Simulation summary

compound	space group	case	functional	remark	result
KScHf2O6	Amm2	-	MACE-MPA-0+D3(BJ) (machine-learned potential)	without LO-TO splitting	top zone-centre optical mode 802 cm⁻¹
BeSeO4	I-4	on the lattice of BeSO4	LDA	-	electron effective mass 0.72 m0
Janus SnSSe	P3m1, #156	-	SevenNet-0+D3(BJ) (machine-learned potential)	-	average volume per atom 23.2 A^3/atom
Ru₂Ir₅Co₅	P3m1, #156	(0001) in-plane biaxial strain of -2.25%	PET-OMat-S (machine-learned potential)	-	energy relative to the unstrained structure 23.15 meV atom⁻¹; average in-plane stress (tensile positive) -13.15 GPa
In₂GaTe₃	P3̄m1, #164	-	PBE	doubtful	DOS within ~0.2 eV of EF 0.388 states/eV per atom
SiC3	Imm2	+1% uniaxial strain along [100]	GFN1-xTB (tight binding)	-	reciprocal of the direction-averaged inverse hole effective mass 1.049 m0; energy relative to the unstrained structure 1.319 meV atom⁻¹; uniaxial stress σ (positive in tension) 5.038 GPa
ScTaPb2Ge2	C2	+4.5% biaxial strain in the (100) plane	PBE	-	DOS within ~0.2 eV of EF 0.488 states/eV per atom; energy relative to the unstrained structure 38.53 meV atom⁻¹; average in-plane stress (tensile positive) 5.816 GPa
σ-Ni₂P₂O₇	-	(001) in-plane biaxial strain of +1%	PBEsol	not the ground state	net magnetization 0.36 μB/atom
CaAl₂TiO₆	R32, #155	-	rigid-ion Morse (force field)	without LO-TO splitting	top zone-centre optical mode 879 cm⁻¹
Pb2SnTiO6	I4/m	+2% biaxial strain in the (100) plane	PET-MAD-S 1.6 (machine-learned potential)	-	energy relative to the unstrained structure 9.119 meV atom⁻¹; average in-plane stress (tensile positive) 5.460 GPa
K₂AuF₅	Cmcm, #63	-	SevenNet-l3i5+D3(BJ) (machine-learned potential)	-	bulk modulus B 23 GPa
trigonal Se	P3221	-	LDA	doubtful: it includes the strain energy of another functional's geometry	total energy with respect to the P21/c structure -67.74 meV atom⁻¹
CdI2	-	sheet, +2% biaxial strain in its plane	PW91	-	ionisation energy 6.57 eV
AlN	P6₃/mmc, #194	+0.75% axial strain in the [112̄0] direction	PBEsol	-	mean transverse strain ε_trans -0.088 %
Ca₃BN₂Br₃	R32, #155	(0001) in-plane biaxial strain of +1%	PET-MAD-S 1.6 (machine-learned potential)	-	energy relative to the unstrained structure 0.710 meV atom⁻¹; average in-plane stress (tensile positive) 0.445 GPa
Ta₃WC₄	C2/c, #15	-	LDA	-	enthalpy of formation -0.46 eV/atom